Compound, Symmetry, System, Theory, HSE06+SOC band gap of the bands used [eV]
GeSi2, R-3, "temperature: 600, bands: hse06, carriers: electrons, doping: 21", r2SCAN's bands fitted to HSE06's (with spin-orbit coupling), 0.89
rhombohedral BiInSe₃, R3m, -, r2SCAN's bands fitted to HSE06's (with spin-orbit coupling), 0.64
orthorhombic CsNbMoTe₄, Pbcm, "temperature: 600, bands: hse06, carriers: holes, doping: 19", r2SCAN's bands fitted to HSE06's (with spin-orbit coupling), 1.08
rhombohedral tetraarsenic trisulfide, R3m, "temperature: 600, bands: hse06, carriers: holes, doping: 21", r2SCAN's bands fitted to HSE06's (with spin-orbit coupling), 2.61